DFT results

LiPd3Al (Cmcm) | r2SCAN | mean Bader basin volume (Li): 2.9 Å³ | mean Bader basin volume (Pd): 19.7 Å³ | mean Bader basin volume (Al): 6.3 Å³
ordered Ge0.0625Si0.9375 (P-1, no. 2) | r2SCAN+SOC | valence split off energy: 0.063 eV | valence spin splitting: 0.00 meV | valence spin splitting coefficient α: 0.00 eV Å | conduction spin splitting: 0.00 meV | conduction spin splitting coefficient α: 0.00 eV Å
Al3Tl2RbF12 (R-3m, no. 166) | r2SCAN | energy above hull: 14 meV/atom | cohesive energy: 4.84 eV/atom | density: 5.08 g/cm³ | formation energy with spin-orbit coupling: -3.357 eV/atom
ordered Na0.8Li0.2Cl (C2/m, no. 12) | r2SCAN | calculated band gap: 6.12 eV
RuCrV (P4/nmm, no. 129) | r2SCAN | net moment: 0.00 μB/atom
Ba2Mg7F18 (P-1) | HSE06 | calculated band gap: 9.63 eV
BaSc2F8 (C2) | r2SCAN+SOC | valence spin splitting: 6 meV | conduction spin splitting: 10 meV
Ti4Co2Al5 (P2/m) | r2SCAN | states at the Fermi level: 0.37 per eV per atom
Tl4TeCl2 (I-42d, no. 122) | r2SCAN+rVV10 | energy above hull: 26 meV/atom | cohesive energy: 2.89 eV/atom | density: 7.63 g/cm³ | formation energy with spin-orbit coupling: -0.738 eV/atom
GaAg3Ba2 (Imm2, no. 44) | r2SCAN | mean Bader charge (Ba): 1.26 e | mean Bader charge (Ag): -0.67 e | mean Bader charge (Ga): -0.51 e
Pt3Co2Fe3 (Immm, no. 71) | r2SCAN | mean Bader basin volume (Fe): 10.1 Å³ | mean Bader basin volume (Co): 10.7 Å³ | mean Bader basin volume (Pt): 17.8 Å³
RhNi6Cr (P-6m2, no. 187) | r2SCAN | electrons per atom (filled shells, Cr 3d): 5.2 | band centre from the Fermi level (filled shells, Cr 3d): -1.77 eV | electrons per atom (filled shells, Ni 3d): 8.8 | band centre from the Fermi level (filled shells, Ni 3d): -2.31 eV | electrons per atom (filled shells, Rh 4d): 8.3 | band centre from the Fermi level (filled shells, Rh 4d): -3.36 eV